Computed values

Calculations on a C atom (bonded to 3 H and Al; C-Al 1.98 Å; one of 2 alike) of intact adsorbed AlMe3 on α-quartz SiO2(10-10) with 7.6 vicinal silanols per nm² (coverage 0.76 per nm²) with HSE06 ΔSCF on r2SCAN+rVV10 geometries (remark: not checked against measurements) yield a C 1s photoelectron binding-energy shift ΔE<sub>b</sub>, taking C bonded to 3 H and Al in gaseous (CH3)3Al as zero of -0.70 eV.
Calculations on a C atom (in C8H24N4Ta; bonded to 3 H and N; one of 8 alike) of reacted Ta(NMe2)5 (split into C8H24N4Ta (on Co and Si) and C2H6N (on Si)) on bare CoSi2(111), ending in a Si-Co-Si trilayer (coverage 0.91 per nm²) with PBEsol ΔSCF on r2SCAN+rVV10 geometries (remark: not checked against measurements; other products may be lower) yield a C 1s binding energy plus the adsorbate-free surface's work function, minus the 1s binding energy of C bonded to 3 H and N in gas-phase Ta(NMe2)5 of -0.11 eV.
With HSE06 ΔSCF on r2SCAN+rVV10 geometries, we obtain for a C atom (bonded to 3 H and Al; one of 2 alike) of intact adsorbed AlMe2(OiPr) on clean Ge(100)-p(2×2) surface with asymmetric dimers (adsorbate coverage of 0.78 per nm²) (remark: not checked against measurements) a chemical shift of the carbon 1s binding energy relative to carbon bound to 3 H and Al in dimethylaluminium isopropoxide vapour of -1.65 eV.
Calculations on a C atom (in C11H24N3Zr; bonded to 3 H and N; one of 6 alike) of reacted ZrCp(NMe2)3 (turned into C11H24N3Zr (with H from the slab, on O)) on hydroxylated anatase TiO2(001), with 4.7 terminal OH per nm² (coverage 0.78 per nm²) with PBEsol ΔSCF on r2SCAN+rVV10 geometries (remark: not checked against measurements; the real surface's full reconstruction is left out; other products may be lower) yield a C 1s binding energy shift with respect to C bound to 3 H and one N in gas-phase CpZr(NMe2)3 of -0.17 eV.
Calculations on a C atom (in C12H29N3Ta; bonded to N and 3 C) of the adsorbed product of the step O-H* + Ta(NtBu)(NEt2)3 → O-Ta(NtBu)(NEt2)2* + HNEt2 on (001)-oriented monoclinic HfO<sub>2</sub> after surface hydroxylation (7.6 × 10¹⁴ OH/cm² in bridging sites) (adsorbate coverage of 0.95 per nm²) with HSE06 ΔSCF on r2SCAN+rVV10 geometries (remark: not checked against measurements; the product may have lower forms) yield a core-level C 1s binding-energy shift (relative to C bonded to N and 3 C in gaseous Ta(NtBu)(NEt2)3) of -0.19 eV.
Calculations on a C atom (in C6H5S; bonded to H and 2 C, and to Mo of the surface; C-C 1.43 to 1.44 Å, C-surface Mo 2.55 Å; one of 2 alike) of reacted PhSH (split into C6H5S (on Mo) and H (on Mo)) on pristine Mo(110) (adsorbate coverage of 0.89 per nm²) with PBEsol ΔSCF on r2SCAN+rVV10 geometries (remark: not checked against measurements; other products may be lower) yield a core-level C 1s binding-energy shift (relative to C bonded to H and 2 C in gaseous PhSH, C-C 1.39 to 1.40 Å, after adding the adsorbate-free surface's work function) of -0.85 eV.
With PBEsol ΔSCF on HSE06 geometries, we obtain for a C atom (bonded to 1 H at 1.09 Å and 3 Si at 1.88 Å; bonded to the added H; 4.0 Å into the 4H-SiC from the interface) at interstitial H (charge +1; 2.9 Å into the 4H-SiC from the interface) in a stack of SiO<sub>2</sub> on (1-100) 4H-SiC (remark: atoms' shifts narrowly missed their lab check; one small model of the interface) a change in the same atom's C 1s binding energy on introducing the defect of 0.77 eV, an initial-state part of the defect-induced C 1s BE shift (same atom, with vs. without the defect) of 0.72 eV and a final-state relaxation contribution to the C 1s BE shift vs. the same atom with no defect of 0.05 eV.
Calculations on a nearest-neighbor Ge<sub>Si</sub>–N<sub>C</sub> pair in 4H-silicon carbide (4H polytype, charge +1, on the Si site with 4 C at 1.89 to 1.90 Å and the C site with 4 Si at 1.88 to 1.90 Å, atom: C with 3 Si at 1.88 to 1.90 Å and 1 Ge at 1.93 Å, 1.9 Å from the defect) with PBEsol ΔSCF on r2SCAN geometries (remark: such values missed their lab check) yield a C 1s XPS chemical shift vs. the equivalent site in the defect-free crystal of 0.58 eV and a C 1s core-level binding energy shift relative to the average over C sites in the perfect crystal of 0.60 eV.
Calculations on a C atom (in C4F5; bonded to F and C, and to O of the surface) of reacted hexafluorobutadiene (split into F (on Ga) and C4F5 (on Ga and O)) on pristine (010) facet of β-phase Ga<sub>2</sub>O<sub>3</sub> (adsorbate coverage of 0.73 per nm²) with r2SCAN ΔSCF on r2SCAN+rVV10 geometries (remark: not checked against measurements; the surface is metastable, as it has a lower form; other products may be lower; less sure, as electrons probably drifted into a level that the hole pulls down) yield a ΔE<sub>B</sub>(C 1s) relative to C coordinated by 2 F and one C in C<sub>4</sub>F<sub>6</sub> gas of -0.79 eV and a final-state contribution to the C 1s core-level shift relative to C bonded to 2 F and C in gas-phase C<sub>4</sub>F<sub>6</sub> of -1.52 eV.
With HSE06 ΔSCF on r2SCAN+rVV10 geometries, we obtain for a C atom (bonded to 3 H and N; one of 2 alike) of intact adsorbed HNMe2 on bare Si0.5Ge0.5(100), with buckled dimers (p(2×2)) (coverage 0.82 per nm²) (remark: not checked against measurements; one random arrangement of the alloy) a C 1s core-level shift (CLS) vs. C bonded to 3 H and N in gas-phase HNMe2 of -0.07 eV.
Calculations on a C atom (in C2H5Zn; bonded to 2 H, C and Zn) of the adsorbed product of the step O-H* + ZnEt2 → O-ZnEt* + C2H6 on hydroxylated wurtzite ZnO(10-10) bearing terminal OH, bridging OH and H<sub>2</sub>O at 3.0, 3.0 and 3.0 per nm² respectively (adsorbate coverage of 0.75 per nm²) with PBEsol ΔSCF on r2SCAN+rVV10 geometries (remark: not checked against measurements; the product may have lower forms) yield a C 1s chemical shift relative to C bonded to 2 H, C and Zn in gas-phase Zn(C2H5)2 of -1.05 eV.
Calculations on a C atom (in C5H7O2; bonded to 3 H and C; one of 2 alike) of reacted acetylacetone (enol) (split into C5H7O2 (on Si) and H (on N)) on pristine (10-10) facet of β-phase Si<sub>3</sub>N<sub>4</sub> (adsorbate coverage of 0.76 per nm²) with r2SCAN ΔSCF on r2SCAN+rVV10 geometries (remark: not checked against measurements; other products may be lower; less sure, as electrons probably drifted into a level that the hole pulls down) yield a C 1s BE shift relative to the free Hacac molecule (C bonded to 3 H and C), 2-atom average of -0.07 eV and a final-state (screening) part of the C 1s shift (relative to C bonded to 3 H and C in gaseous Hacac, a mean over 2 such atoms) of -1.61 eV.
Calculations on a C atom (in C5HF6O2; bonded to O and 2 C; one of 2 alike) of reacted hexafluoroacetylacetone (enol) (split into C5HF6O2 (on Y) and H (on O)) on fluorinated (111) face of bixbyite-structured Y<sub>2</sub>O<sub>3</sub> carrying 3.1 bridging fluorine atoms per square nanometer (adsorbate coverage of 0.52 per nm²) with r2SCAN ΔSCF on r2SCAN+rVV10 geometries (remark: not checked against measurements; other products may be lower; less sure, as electrons probably drifted into a level that the hole pulls down) yield a core-level C 1s binding-energy shift (relative to C bonded to O and 2 C in gaseous Hhfac, a mean over 2 such atoms) of -1.90 eV and a final-state (screening) part of the C 1s shift (relative to C bonded to O and 2 C in gaseous Hhfac, a mean over 2 such atoms) of -1.42 eV.
With r2SCAN ΔSCF on r2SCAN+rVV10 geometries, we obtain for a C atom (in C8H11O2Si; bonded to H and 2 C; one of 5 alike) of the adsorbed product of the step O-H* + SiPh(OMe)3 → O-SiPh(OMe)2* + MeOH on hydroxylated α-Al2O3(0001), with 15.3 bridging OH per nm² (coverage 0.73 per nm²) (remark: not checked against measurements; the product may have lower forms) a core-level C 1s binding-energy shift (relative to C bonded to H and 2 C in gaseous SiPh(OMe)3, a mean over 2 such atoms) of -0.76 eV, an initial-state part of the C 1s shift (relative to C bonded to H and 2 C in gaseous SiPh(OMe)3, a mean over 2 such atoms) of 0.01 eV and a final-state (screening) part of the C 1s shift (relative to C bonded to H and 2 C in gaseous SiPh(OMe)3, a mean over 2 such atoms) of -0.77 eV.
Calculations on a C atom (bonded to H and 2 C; one of 2 alike) of intact adsorbed InCp on pristine Cu(111) (adsorbate coverage of 1.14 per nm²) with RPBE ΔSCF on r2SCAN+rVV10 geometries (remark: not checked against measurements) yield a core-level C 1s binding-energy shift (relative to C bonded to H, 2 C and In in gaseous InCp, after adding the adsorbate-free surface's work function) of -0.82 eV.
With all-electron r2SCAN ΔSCF on r2SCAN+rVV10 geometries, we obtain for a C atom (bonded to 2 H and 2 F) of gaseous difluoromethane (CH2F2) (isolated, in vacuum) a carbon 1s core-electron binding energy shift (ΔCEBE) from C bonded to 4 H in gaseous CH<sub>4</sub> of 5.43 eV.